Calculated properties

## C1 Si1 V3 in Cmcm
r²SCAN results
unscreened plasma energy of the conduction electrons: 3.12 eV
minimum Drude plasma frequency over polarization directions: 2.44 eV
lowest plasmon energy ħω_pl: 20.52 eV
negative of the ratio of the real to the imaginary part of the permittivity at 633 nm: 0.08
percentage of solar radiation absorbed by an opaque slab: 42 %
luminous transmittance of a 10 nm thick film: 24 %

## Sr3ScTi2O9 in P-3m1
r²SCAN results
reflectance (λ = 450 nm): 15 %
reflectance (λ = 550 nm): 12 %
reflectance (λ = 633 nm): 11 %
reflectance (λ = 650 nm): 10 %

## PdSiSb in P21/c
r²SCAN results
ρλ along the worst axis: 133 ×10⁻¹⁶ Ω m²

## Al1 Rh1 Ti1 in P-62m
r²SCAN results
magnitude of the Al quadrupole coupling constant: 7.78 MHz
Al NQR frequency ν<sub>NQR</sub> (highest line): 2.28 MHz

## Ag1 Mo6 S4 Se4 in P1
r²SCAN results
density of states at the Fermi level: 0.55 per eV per atom

## La2NiAgC in P4/mmm
r²SCAN results
average Bader volume of La: 23.0 Å³
average Bader volume of Ni: 17.9 Å³
average Bader volume of Ag: 29.1 Å³
average Bader volume of C: 13.9 Å³

## CmOI in P4/nmm
r2SCAN+rVV10 shifted to the HSE06 gap results
direct absorption onset at α = 1 μm⁻¹: 4.53 eV
calculated energy difference ΔE (absorption onset minus band gap): 0.10 eV
direct absorption onset at α = 10 μm⁻¹: 4.95 eV
α<sub>dir</sub>(589 nm): 0.00 per μm
ideal PCE at 0.5 μm absorber thickness (direct transitions only): 0.0 %

## Fe6 Ga1 in R-3m
r²SCAN results
hyperbolic spectral bandwidth Δ(ħω): 0.00 eV
mean ε2 over 800–2500 nm (interband only, no Drude term): 33

## As1 Ca2 Pd2 in Immm
r²SCAN results
L*: 76
CIELAB a* (+ red, − green): -2
CIELAB b*: 9
C*<sub>ab</sub>: 10

## Cu1 Er1 O8 W2 in P2/c
r²SCAN results
electron effective mass along the b axis: 2.3 m0
electron effective mass along a direction 2° from [10−1]: 2.7 m0
electron mass in a direction 22° away from the perpendicular to the b–c plane: 7.9 m0

## Cs1 Cu2 F7 in C2/c
r²SCAN results
magnitude of the Cu quadrupole coupling constant: 137 MHz
Cu NQR frequency ν<sub>NQR</sub> (highest line): 68.6 MHz

## Cs3 F6 Li2 in I4/mmm
r²SCAN results
Li–F nearest-neighbor distance: 1.87 Å
Cs–F nearest-neighbor distance: 2.92 Å

## Sc2Pt5Zn in Pbam
r²SCAN results
magnitude of the Zn quadrupole coupling constant: 7.60 MHz
Zn NQR frequency ν<sub>NQR</sub> (highest line): 2.28 MHz

## Cu5FeO8 in F-43m
r2SCAN+U results
distance to the convex hull: 11 meV/atom
mass density: 5.93 g/cm³

## Al1 In2 Y2 in P4/mbm
r²SCAN results
density of states at the Fermi level: 0.44 per eV per atom

## Br2 Cl2 Cu1 K2 in Fmmm
r2SCAN+U+rVV10 results
average Bader volume of K: 20.8 Å³
average Bader volume of Cu: 16.2 Å³
average Bader volume of Br: 40.0 Å³
average Bader volume of Cl: 32.1 Å³

## ScMgRhSn in F-43m, 119Sn Mössbauer spectrum
r²SCAN results
δ(Sn) relative to CaSnO<sub>3</sub> or SnO<sub>2</sub>: 1.34 mm/s
Mössbauer quadrupole splitting of tin: 0.00 mm/s

## CeIBrF in R3m
HSE results
calculated electronic band gap: 3.92 eV

## Ca2 Ge4 Ir3 in Cmce
r²SCAN results
Ir 5d PDOS per atom integrated over occupied states: 8.2
DOS-weighted average of E − E<sub>F</sub> over occupied Ir 5d states: -3.04 eV
Ge 4s PDOS per atom integrated over occupied states: 1.5
DOS-weighted average of E − E<sub>F</sub> over occupied Ge 4s states: -9.12 eV
Ge 4p PDOS per atom integrated over occupied states: 3.0
DOS-weighted average of E − E<sub>F</sub> over occupied Ge 4p states: -3.69 eV

## Cu2 Hf1 In1 in Fm-3m
r²SCAN results
In 5p PDOS per atom integrated over occupied states: 2.8
DOS-weighted average of E − E<sub>F</sub> over occupied In 5p states: -3.73 eV

## Mn3 Si2 Te6 in P-31c
r2SCAN+rVV10 results
11 component of the elastic stiffness tensor in Voigt notation: 87.6 GPa
12 component of the elastic stiffness tensor in Voigt notation: 27.3 GPa
13 component of the elastic stiffness tensor in Voigt notation: 20.8 GPa
33 component of the elastic stiffness tensor in Voigt notation: 53.5 GPa
44 component of the elastic stiffness tensor in Voigt notation: 21.8 GPa
15 component of the elastic stiffness tensor in Voigt notation: 3.7 GPa

## Nb1 O9 P3 in Cc
r²SCAN results
average Bader volume of Nb: 12.9 Å³
average Bader volume of P: 2.9 Å³
average Bader volume of O: 16.7 Å³

## Co1 Sn2 Tb1 in P-1
r²SCAN results
ΔE<sub>f</sub>: -0.40 eV/atom

## S1 Zr2 in P6<sub>3</sub>/mmc
HSE results
calculated electronic band gap: 0.00 eV

## Pb1 Pd2 Tm2 in P4/mbm
r²SCAN results
PDOS(E<sub>F</sub>) of thulium 5d orbitals per eV per atom of Tm: 0.69
PDOS(E<sub>F</sub>) of palladium 4d orbitals per eV per atom of Pd: 0.14
PDOS(E<sub>F</sub>) of lead 6s orbitals per eV per atom of Pb: 0.033
PDOS(E<sub>F</sub>) of lead 6p orbitals per eV per atom of Pb: 0.43

## Ba5 H1 P3 in P6<sub>3</sub>/mcm
r2SCAN+rVV10 results
distance to the convex hull: 0.0 meV/atom
cohesive energy: 3.87 eV/atom
mass density: 4.73 g/cm³

## Br3 Eu1 K1 in R-3
r2SCAN+rVV10 shifted to the HSE06 gap results
refractive index perpendicular to the c axis at 589 nm: 1.69
n<sub>c</sub>(589 nm): 1.67

## C<sub>15</sub>H<sub>18</sub>FeLiN in P-1
r2SCAN+rVV10 results
Li-site V<sub>zz</sub>: 0.32 ×10²¹ V/m²
lithium electric field gradient (EFG) asymmetry parameter: 0.49
magnitude of the Li quadrupole coupling constant: 0.311 MHz
Li NQR frequency ν<sub>NQR</sub> (highest line): 0.162 MHz
Fe-site V<sub>zz</sub>: 10.9 ×10²¹ V/m²
iron electric field gradient (EFG) asymmetry parameter: 0.25

## F6 Li1 Na1 Ru1 in C2/c
r2SCAN shifted to the HSE06 gap results
n(0): 1.56
electronic contribution to the dielectric constant: 2.42
refractive index at 589 nm: 1.59
long-wavelength refractive-index anisotropy: 0.044
birefringence Δn at 589 nm: 0.049
direct absorption onset at α = 1 μm⁻¹: 2.55 eV

## Cs1 F6 K5 in C2/m
r²SCAN results
Cs-site V<sub>zz</sub>: 1.63 ×10²¹ V/m²
cesium electric field gradient (EFG) asymmetry parameter: 0.50
magnitude of the Cs quadrupole coupling constant: 0.135 MHz
Cs NQR frequency ν<sub>NQR</sub> (highest line): 0.028 MHz

## Al1 Au2 Cu1 Zn1 in P2<sub>1</sub>/m
r²SCAN results
volume-specific absorption cross-section σ<sub>abs</sub>/V of a small sphere in H₂O (400–700 nm): 15 μm²/μm³
volume-specific absorption cross-section σ<sub>abs</sub>/V of a small sphere in H₂O (700–1350 nm): 3.2 μm²/μm³

## BiSnF5 in Cm
r²SCAN results
bulk modulus K: 25 GPa